Within r2SCAN, Cu9PdRh2 (space group P4/mmm, #123) is found to have an imaginary part of the interband dielectric function at 3 eV of 12 and an imaginary part of the interband dielectric function at 5 eV of 5.9.
NiCo3Hf2 (space group R-3m, #166) was studied in r2SCAN, where its imaginary part of the interband dielectric function at 3 eV equals 17 and its imaginary part of the interband dielectric function at 5 eV equals 7.2.